DFT results

Within DFT (r2SCAN), an H atom (neighbours In at 1.80 Å (which has 4 O), In at 2.04 Å (3 O); nearest O at 2.82 and 2.86 Å) at an O vacancy holding one H (charge 0; as H on metal; the missing O was bonded to 4 In; nearest metals In at 2.2 Å, In at 2.3 Å, In at 2.6 Å, In at 2.7 Å and Ga at 3.6 Å) in low-density amorphous InGaZnO4 (5.53 g/cm³) (remark: not checked against measurements; a learned potential made the glass; this form is never the stable one in HSE06) is found to have a ¹H a_iso of 24.9 MHz, an A_min(¹H) (hyperfine principal value of smallest magnitude) of 20.6 MHz, a ¹H hyperfine coupling tensor principal component (intermediate in magnitude) of 21.9 MHz and a ¹H hyperfine coupling tensor principal component (largest in magnitude) of 32.3 MHz.

An H atom (neighbours In at 1.92 Å (which has 4 O), In at 2.16 Å (5 O); nearest O at 2.53 and 2.68 Å) at an O vacancy holding one H (charge 0; as H on metal; the missing O was bonded to 1 In, 1 Ga and 1 Zn; nearest metals Zn at 1.7 Å, Ga at 1.8 Å, In at 2.3 Å, Zn at 3.4 Å and Zn at 3.5 Å) in amorphous indium gallium zinc oxide with an atomic ratio of In:Ga:Zn = 5:1:6 was studied in DFT (r2SCAN) (remark: not checked against measurements; a learned potential made the glass; it may ionize in a larger cell; this form is never the stable one in HSE06), where its ¹H a_iso equals 70.9 MHz, its A_min(¹H) (hyperfine principal value of smallest magnitude) equals 68.1 MHz, its ¹H hyperfine coupling tensor principal component (intermediate in magnitude) equals 69.1 MHz and its ¹H hyperfine coupling tensor principal component (largest in magnitude) equals 75.4 MHz.

Within DFT (r2SCAN), an H that isn't a hydroxyl's at an O vacancy holding one H (charge 0; with one electron trapped on metals) in non-crystalline Ga-Zn oxide of metal composition Ga:Zn = 5:1 (remark: not checked against measurements; a learned potential made the glass; such forms are almost never the stable ones; some sites may ionize in a larger cell; some sites aren't minima in HSE06) is found to have a mean value of the isotropic ¹H hyperfine parameter over 32 sites of 96 MHz, an isotropic part of the hydrogen-1 hyperfine tensor (lowest of 32 sites) of -1.0 MHz, an isotropic ¹H HFCC (max. of 32 sites) of 281 MHz, a spread (1 s.d.) of the isotropic hyperfine constant a_iso of ¹H among 32 sites of 85 MHz, a ¹H isotropic hyperfine interaction, mean for the 5 sites bonded to 1 Ga of 28 MHz and a ¹H isotropic hyperfine interaction, mean for the 16 sites bonded to 2 Ga of 101 MHz.

An H atom (neighbours Ga at 1.54 Å (which has 3 O); nearest O at 2.64 and 2.77 Å) at an O vacancy with one H 2.3 Å away (charge 0; as H on metal; the missing O was bonded to 2 Ga and 1 Zn; the metals nearest to the vacant site are Ga at 1.6 Å, Zn at 2.6 Å, Ga at 2.9 Å, Zn at 3.4 Å and Ga at 3.4 Å) in amorphous indium gallium zinc oxide with an atomic ratio of In:Ga:Zn = 2:3:1 was studied in LAK on r2SCAN geometries (remark: not checked against measurements; a learned potential made the glass; this form is never the stable one in HSE06), where its ¹H a_iso equals 41.1 MHz, its A_min(¹H) (hyperfine principal value of smallest magnitude) equals 37.5 MHz, its ¹H hyperfine coupling tensor principal component (intermediate in magnitude) equals 38.6 MHz and its ¹H hyperfine coupling tensor principal component (largest in magnitude) equals 47.3 MHz.